With DFT-r2SCAN, we obtain for ordered Mg$_{0.75}$Hg$_{0.25}$ (P6$_3$/mmc, #194) a ρ of 5.25 g/cm3.
With DFT-r2SCAN, we obtain for ordered W$_{0.5}$Mo$_{0.5}$O$_3$ (R3m, #160) a ρ of 5.54 g/cm3.
Calculations on AgCs$_2$F$_6$ (I4/mmm, #139) with DFT-r2SCAN yield a ρ of 4.37 g/cm3.
With r2SCAN+U+rVV10, we obtain for MnRb$_4$SbCl$_{12}$ (P4/mmm, #123) a ρ of 3.18 g/cm3.
With DFT-r2SCAN, we obtain for Ba4BiScTi4O15 (Cmmm) a ρ of 6.39 g/cm3.
Calculations on Sr2H3B5O11 (C2) with DFT-r2SCAN yield a ρ of 3.27 g/cm3.
With DFT-r2SCAN, we obtain for Ba3In2Sn9 (Immm) (remark: elastically unstable) a ρ of 6.35 g/cm3.
Calculations on NpCaLiO$_5$ (C2/c, #15) with DFT-r2SCAN yield a ρ of 5.44 g/cm3.
Calculations on PdAg$_2$F$_7$ (C2/c, #15) with DFT-r2SCAN yield a ρ of 4.95 g/cm3.
With DFT-r2SCAN, we obtain for SnNi$_2$BaSb (P4/nmm, #129) a ρ of 7.52 g/cm3.
With DFT-r2SCAN, we obtain for MgZr4C2Bi (P-6m2) a ρ of 6.79 g/cm3.
Calculations on ZnAu$_3$Mg$_4$Sr$_2$ (P$\bar{4}$m2, #115) with DFT-r2SCAN yield a ρ of 6.45 g/cm3.